compound, system, functional, effective coordination number of aluminum, average first-shell bond length of Al [Å], effective coordination number of zirconium, average first-shell bond length of Zr [Å], effective coordination number of tantalum, average first-shell bond length of Ta [Å]
"ZrO2 + 6.25 at.% Al + 6.25 at.% Ta (cation basis), orthorhombic Pbca, antipolar", "in-plane cell vectors of the polar phase's (001) plane scaled by +2% biaxial strain, own orientation of lowest energy, one special quasi-random Zr28Al2Ta2O64 cell", r2SCAN+rVV10, 4.7, 1.928, 6.7, 2.159, 6.7, 2.056